{"formula": "alpha-cristobalite SiO2 (101) surface carrying 4.9 × 10¹⁴ single silanols/cm²", "case": "loss peak (mostly the O-H stretch of OH bonded to Si) in the infrared difference spectrum (after less before, reacting groups only, field normal to the surface, 20 cm-1 line width) of the step O-H* + GaMe3 → O-GaMe2* + CH4, in-plane cell area of 1.6 nm²", "xc": "r2SCAN+rVV10", "remark": "not checked against measurements; the product may have lower forms", "infrared (IR) absorption intensity lost per simulation cell, as for one line of the same height [km/mol]": 8.9}
{"formula": "NH2/NH-terminated β-Si3N4(0001) (6.0 NH2 nm⁻², 6.0 NH nm⁻²)", "case": "loss peak (mostly the Mo-N stretch of N bonded to Mo and Si) in the infrared difference spectrum (after less before, reacting groups only, field normal to the surface, 20 cm-1 line width) of the step N-MoF5* + NH3 → N-MoF4(NH2)* + HF (earlier: MoF6 binds at N-H and loses F as HF; one surface proton had also moved), in-plane cell area of 1.5 nm²", "xc": "r2SCAN+rVV10", "remark": "not checked against measurements; the product may have lower forms", "infrared (IR) absorption intensity lost per simulation cell, as for one line of the same height [km/mol]": 180}
{"formula": "hydroxyl-terminated monoclinic HfO2(-111) with 2.3 terminal and 2.3 bridged OH per nm²", "case": "loss peak (mostly the bend of OH bonded to two Hf) in the infrared difference spectrum (after less before, reacting groups only, field normal to the surface, 20 cm-1 line width) of the step O-H* + HfCl4 → O-HfCl3* + HCl, in-plane cell area of 1.3 nm²", "xc": "r2SCAN+rVV10", "remark": "not checked against measurements; the product may have lower forms", "infrared (IR) absorption intensity lost per simulation cell, as for one line of the same height [km/mol]": 1.8}
{"formula": "otherwise clean Si(001)-(2×1) surface", "case": "loss peak (mostly the Si-H stretch of SiH bonded to three Si) in the infrared difference spectrum (after less before, reacting groups only, field normal to the surface, 20 cm-1 line width) of the step H* + H* → H2(g) (at neighbouring atoms of two dimers in one row (Si-H and Ge-H)), in-plane cell area of 2.4 nm²", "xc": "r2SCAN+rVV10", "remark": "not checked against measurements; this method's intensities are noisy on Si and Ge, and weak ones by twofold or more; the product may have lower forms", "infrared (IR) absorption intensity lost per simulation cell, as for one line of the same height [km/mol]": 13}